Calculated properties

According to SevenNet-l3i5 (machine-learned potential), In3As2S [P-3m1] (remark: without LO-TO splitting) has a top optical phonon of 156 cm⁻¹.

At the HSE level, Ni5Ti [Cmmm] (-2% uniaxial strain parallel to [001]) (remark: without LO-TO splitting) shows a top optical phonon of 280 cm⁻¹.

According to GGA-PBEsol, Cd4ZnS5 [I-4m2] (remark: without LO-TO splitting) has a top optical phonon of 300 cm⁻¹.

At the DFT-LDA level, Al2CuSe3I [Cm] (remark: without LO-TO splitting) shows a top optical phonon of 390 cm⁻¹.

According to r²SCAN, AlNiCoNb [F-43m] (+1% uniaxial strain parallel to [111]) (remark: without LO-TO splitting) has a top optical phonon of 311 cm⁻¹.

According to PET-OMat-S (machine-learned potential), ordered Cu2Si0.5Ge0.5S3 [Cm] (lattice parameters set to Cu4SiGeSe6 values) (remark: without LO-TO splitting) has a top optical phonon of 466 cm⁻¹.

At the HSEsol level, IrCrTa2 [P4/mmm] (under 16 GPa pressure) (remark: without LO-TO splitting) shows a top optical phonon of 322 cm⁻¹.

According to PET-OMAD-S (machine-learned potential), CuAg2SbS4 [I-42m] (remark: without LO-TO splitting) has a top optical phonon of 309 cm⁻¹.